{"compound": "triclinic VBO₄", "space_group": "P1̄", "method": "DFT-r2SCAN", "volume [Å³/atom]": 11.8}